First-principles data

Measurements on Cu2CdSiS4 (Pmn21) find a band gap of 2.45 eV (orthorhombic). G0W0@r2SCAN gives Cu2CdSiS4 (Pmn21) (on the r2SCAN structure) a calculated electronic band gap of 2.35 eV.